Simulation summary

According to DFT-r2SCAN, LiRhF4 (No. 109) has a share of the lattice thermal conductivity that is tunnelling between modes at 300 K by the Boltzmann equation in r2SCAN of 6 %, a ratio of the lattice thermal conductivity in r2SCAN at 300 K in the best direction to that in the worst of 1.2, a lattice thermal conductivity in r2SCAN at 300 K in the worst direction of 4.56 W/(m K), a mean width of the phonons, as a share of their frequency, in r2SCAN at 300 K of 3.1 %, a lattice thermal conductivity in its best direction at 300 K by the Boltzmann equation in r2SCAN of 5.59 W/(m K) and a free path beyond which half of the heat is carried at 300 K by the Boltzmann equation in r2SCAN of 20.0 nm.